Simulation summary

crystal & space group & case & method & result \\
\hline
Na2TiTeO6 & Fm-3m & - & r²SCAN+rVV10 & density ρ 4.69 g/cm3; formation energy with respect to competing phases 39 meV/atom; atomisation energy per atom 4.82 eV/atom \\
Bi$_{2}$O$_{4}$Pb$_{2}$S & C2/m & element: Bi & PBE & principal EFG component V$_{zz}$ at Bi -23.05 10²¹ V/m²; bismuth quadrupole asymmetry parameter 0.18; absolute value of the ²⁰⁹Bi quadrupole coupling eQV_zz/h 235.22 MHz; highest nuclear quadrupole resonance frequency of ²⁰⁹Bi 39.1 MHz \\
Cl$_{6}$Cs$_{2}$LiSb & Fm-3m & - & time-dependent LDA & main EELS peak energy (TDDFT) 20.8 eV \\
Ba$_{2}$O$_{8}$SiTi$_{2}$ & Pna2$_{1}$ & - & HSE06 & computed direct band gap 5.57 eV \\